{"compound": "TiBr4 adsorbed on Si(100)-(2×1), with one OH and one H on each dimer, and every OH on the same side of the row", "system": "coverage 0.85 per nm², intact", "method": "RPBE-D3//r2SCAN+rVV10", "remark": "not checked against measurements", "adsorption energy (negative if bound) [eV]": -0.71}
{"compound": "AlF3 adsorbate on the (101) surface of α-cristobalite SiO2 with a single silanol coverage of 4.9 per nm²", "system": "non-dissociative adsorption, θ = 0.61 nm⁻²", "method": "RPBE-D3//r2SCAN+rVV10", "remark": "the same calculation in r2SCAN+rVV10 missed its lab check; counts from the monomer, though the vapour can be largely dimers", "adsorption energy (negative if bound) [eV]": -1.54}
{"compound": "ZrCl4 adsorbed on hydroxylated monoclinic HfO2(-111), with 2.3 terminal OH and 2.3 bridging OH per nm²", "system": "coverage 0.76 per nm², intact", "method": "ωB97M-V//r2SCAN+rVV10", "remark": "not checked against measurements; at best metastable, as a reacted form is lower in r2SCAN+rVV10; a bond of the surface opens", "adsorption energy (negative if bound) [eV]": -3.22}
{"compound": "PH3/β-Ga2O3(010) adsorption system, bare surface", "system": "non-dissociative adsorption, θ = 0.73 nm⁻²", "method": "r2SCAN+rVV10", "remark": "not checked against measurements; the surface is metastable, as it has a lower form", "adsorption energy (negative if bound) [eV]": -1.25}
{"compound": "O2 adsorbed on Ru/Si-terminated CsCl-type RuSi(110) precovered with 13.4 O per nm²", "system": "0.97 nm² of surface per periodic cell", "method": "rev-vdW-DF2", "remark": "this method missed its lab check on clean surfaces; the surface itself rearranges; the layer rearranges into a higher form than its reference, and a lower one may exist; an adsorbed state may be short-lived; it may split as it lands; the layer has a lower arrangement that the search missed; may include a further rebuilding of the surface", "adsorption energy (negative if bound) [eV]": -2.30}
{"compound": "F adatom on Si-terminated IrSi(011) (b < a < c setting)", "method": "RPBE//rev-vdW-DF2", "remark": "the same calculation in rev-vdW-DF2 missed its lab check", "adsorption energy (negative if bound) [eV]": -5.10, "formation energy (against HF(g) and H2(g)) [eV]": -1.42}
{"compound": "adsorbed RuO4 on bare W(110)", "system": "non-dissociative adsorption, θ = 0.88 nm⁻²", "method": "rev-vdW-DF2", "remark": "the same calculation in r2SCAN+rVV10 missed its lab check; partly dissociated, with a bond stretched by over 18%; at best metastable, as a reacted form is lower in r2SCAN+rVV10", "adsorption energy (negative if bound) [eV]": -7.29}
{"compound": "Si(nPr)Cl3 adsorbed on bare θ-TaN(0001), ending in Ta", "system": "coverage 1.12 per nm², intact", "method": "rev-vdW-DF2", "remark": "the same calculation in r2SCAN+rVV10 missed its lab check; the surface is metastable, as it has a lower form; at best metastable, as a reacted form is lower in r2SCAN+rVV10", "adsorption energy (negative if bound) [eV]": -0.81}
{"compound": "acetic acid adsorbed on amorphous InGaZnO4 with 6.9 OH per nm²", "system": "non-dissociative adsorption, θ = 0.86 nm⁻²", "method": "HSE06-D3//r2SCAN+rVV10", "remark": "not checked against measurements; one small patch, and a learned potential made the glass; the surface is metastable, as it has a lower form", "adsorption energy (negative if bound) [eV]": -1.24}
{"compound": "TaI3 adsorbed on Al-terminated Al3Ta(110)", "method": "r2SCAN+rVV10//rev-vdW-DF2", "remark": "the same calculation in rev-vdW-DF2 missed its lab check", "adsorption energy (negative if bound) [eV]": -4.48, "formation energy (against Ta(s), HI(g) and H2(g)) [eV]": -4.41}
{"compound": "SiMe3Cl adsorbed on a free monolayer of MoS2, with one top S in 16 missing", "system": "non-dissociative adsorption, θ = 0.72 nm⁻²", "method": "HSE06-D3//r2SCAN+rVV10", "remark": "not checked against measurements", "adsorption energy (negative if bound) [eV]": -0.65}
{"compound": "SF4 adsorbed on Ru(0001), with a full layer of H in fcc hollows", "system": "coverage 0.99 per nm², intact", "method": "vdW-DF2", "remark": "not checked against measurements", "adsorption energy (negative if bound) [eV]": -0.27}
{"compound": "CH2CHCHCHCCH adsorbed on Al-terminated θ-CuAl2(001)", "method": "optB88-vdW//rev-vdW-DF2", "remark": "the same calculation in rev-vdW-DF2 missed its lab check", "adsorption energy (negative if bound) [eV]": -3.19, "formation energy (against CH4(g) and H2(g)) [eV]": 5.93}
{"compound": "MoO2Cl2 on O/Mo(321) at an O precoverage of 10.8 atoms/nm²", "system": "1.11 nm² of surface per periodic cell", "method": "optB88-vdW//rev-vdW-DF2", "remark": "the same calculation in rev-vdW-DF2 missed its lab check on clean surfaces; the layer rearranges into a higher form than its reference, and a lower one may exist; an adsorbed state may be short-lived", "adsorption energy (negative if bound) [eV]": -2.61}
{"compound": "AlMeCl2 adsorbed on bare TiN(100)", "system": "non-dissociative adsorption, θ = 0.86 nm⁻²", "method": "r2SCAN+rVV10", "remark": "this method missed its lab check; counts from the monomer, though the vapour can be largely dimers", "adsorption energy (negative if bound) [eV]": -2.72}
{"compound": "adsorbed PF3 on Ir(111)", "method": "optB88-vdW//rev-vdW-DF2", "remark": "the same calculation in rev-vdW-DF2 missed its lab check", "adsorption energy (negative if bound) [eV]": -1.95, "formation energy (against HF(g), PH3(g) and H2(g)) [eV]": -3.49}